Calculated properties

Crystal	Symmetry	Case	Theory	Remark	Result
Zr3TaSe7Te	Cm	-	r2SCAN+rVV10	-	average DOS within approximately ±0.4 eV of the Fermi level 0.317 states/eV per atom
Mg14GaSn	P4/mmm	v_Mg^0 (site 5 of 5), 32 atoms/cell	r2SCAN+rVV10	-	average DOS within approximately ±0.4 eV of the Fermi level 0.378 states/eV per atom
PtPd3In4	R3	neutral Pt vacancy, 32-atom cell	GGA-PBEsol	doubtful	average DOS within approximately ±0.4 eV of the Fermi level 0.306 states/eV per atom
Mg6IrZn	I4/mmm	Cu_Zn, 1 of 9 replaced	HSE	-	average DOS within approximately ±0.4 eV of the Fermi level 0.257 states/eV per atom
Y2Pt3Pd3	Pmmm	Ag_Pt (site 3 of 3), 1 of 12 replaced	HSE12s	-	average DOS within approximately ±0.4 eV of the Fermi level 0.329 states/eV per atom
rutile VO2	P42/mnm	-	r²SCAN	-	average DOS within approximately ±0.4 eV of the Fermi level 0.461 states/eV per atom; spin polarization near EF 99.63 %; maximum spin magnetic moment on a single atom 0.960 Bohr magnetons
Y2RuAgC	P4/mmm	Cu substituting for Ag, 1 in 6	r²SCAN	-	average DOS within approximately ±0.4 eV of the Fermi level 0.437 states/eV per atom
Pd2Au3CuSn6	P-3m1	-	r2SCAN+SOC	-	average DOS within approximately ±0.4 eV of the Fermi level 0.356 states/eV per atom
Co5Pt7	Cm	-	HSE	doubtful: the cells may be in different spin or electronic states, so their differences needn't come from the stated change	average DOS within approximately ±0.4 eV of the Fermi level 0.346 states/eV per atom; spin polarization near EF -16.39 %; maximum spin magnetic moment on a single atom 2.403 Bohr magnetons
Mo9Pt2Ag	P2/m	-	optB88-vdW	-	average DOS within approximately ±0.4 eV of the Fermi level 0.793 states/eV per atom
AuAg2	I4/mmm	v_Ag^0, 27 atoms/cell	DFT-LDA	-	average DOS within approximately ±0.4 eV of the Fermi level 0.256 states/eV per atom
Fe2PtPdSiGe	P4mm	-	LAK	-	average DOS within approximately ±0.4 eV of the Fermi level 0.609 states/eV per atom; spin polarization near EF -51.97 %; maximum spin magnetic moment on a single atom 2.538 Bohr magnetons